According to hybrid DFT (HSE06), the complex formed by Mg substituting for Hf and La substituting for Hf in monoclinic hafnium(IV) oxide (remark: the host may rearrange around La_Hf–Mg_Hf(+2); another spin is within 0.1 eV) has a net spin moment (charge +2) of 1 μB.